Simulation summary

fluorine-functionalized amorphous HfO2 at a coverage of 6.7 F/nm², tricarbonyl(2,3-dimethylbutadiene)ruthenium adsorbed, 1.19 nm² supercell, gas pressure 10 Pa by transition-state theory on rev-vdW-DF2//r²SCAN+rVV10 (remark: not checked against measurements; one patch of a glass that a learned potential made; the slab has a lower form) -> common logarithm of the fraction of sites occupied by the intact molecule at equilibrium at 250 °C, disregarding reactions -7.1
bare TiN(100), reaction [C2H5O]* + Mo(CO)6 → [C2H5O]Mo(CO)5* + CO at a full inhibitor layer of ethanol (bound by EtOH → C2H5O* + ½ H2; 6.7 per nm²), 1.78 nm² cell, gas at 10 Pa by transition-state theory on r²SCAN+rVV10 (remark: not checked against measurements; from a constrained structure, not a true saddle; its electronic state is in doubt; with estimated vibrations) -> log10 of the frequency factor for reaction of the adsorbed molecule in s⁻¹ at 250 °C 10.6, log10 of the forward rate constant from the adsorbed state (s⁻¹) at 250 °C -28.4
bare W(110), reaction [C2H6N]* + AlMe3 → Me* + [C2H6N]AlMe2 (AlMe3 = trimethylaluminium) at a full inhibitor layer of bis(dimethylamino)dimethylsilane (bound by SiMe2(NMe2)2 → SiC4H12N* + C2H6N*; 1.3 per nm²), 1.48 nm² cell, gas at 10 Pa by transition-state theory on r²SCAN+rVV10 (remark: not checked against measurements; from a constrained structure, not a true saddle; the top may be a constrained point on the way into the layer; with estimated vibrations) -> log10 of the site-normalised net rate (s⁻¹) at 150 °C, parallel reactions not considered -0.2, log10 of the site-normalised net rate (s⁻¹) at 250 °C, parallel reactions not considered -0.6, log10 of the site-normalised net rate (s⁻¹) at 350 °C, parallel reactions not considered -0.8
model SiOCH: methylated a-SiO2, 2.8 Si-CH3 nm⁻², 1.4 OH nm⁻², reaction O-H* + NiCp2 → O-Ni(C5H5)* + CpH (NiCp2 = bis(cyclopentadienyl)nickel) at a full inhibitor layer of (dimethylamino)trimethylsilane (bound by SiMe3(NMe2) + H* → SiC3H9* + C2H7N; 0.7 per nm²), 1.45 nm² supercell, gas pressure 10 Pa by transition-state theory on optB88-vdW//r²SCAN+rVV10 (remark: not checked against measurements; one patch of a glass that a learned potential made; the slab may have a lower form; with estimated vibrations) -> log10 of the site-normalised net rate (s⁻¹) at 150 °C, parallel reactions not considered -5.5, log10 of the site-normalised net rate (s⁻¹) at 250 °C, parallel reactions not considered -4.5, log10 of the site-normalised net rate (s⁻¹) at 350 °C, parallel reactions not considered -3.9
clean Ru(0001) surface, reaction [C4H9S]* + RuCpEt(CO)2 → [C4H9S]Ru(C5H5)Et(CO)* + CO (RuCpEt(CO)2 = dicarbonyl(cyclopentadienyl)(ethyl)ruthenium) at a full inhibitor layer of butanethiol (bound by BuSH → C4H9S* + ½ H2; 5.7 per nm²), less one molecule per cell,, 1.57 nm² supercell, gas pressure 10 Pa by transition-state theory on rev-vdW-DF2//r²SCAN+rVV10 (remark: not checked against measurements; from a constrained structure, not a true saddle; with estimated vibrations) -> log10 of the forward rate constant from the adsorbed state (s⁻¹) at 250 °C -16.5